Calculated properties

At the PBEsol level, L11 PtCu (remark: doubtful) shows a density of electronic states g(E) within roughly 0.2 eV on either side of the Fermi level of 0.422 states/eV per atom.
According to r2SCAN, Ga2AlAs3 (I-4m2) has an atomic volume of 22.9 Å³ per atom.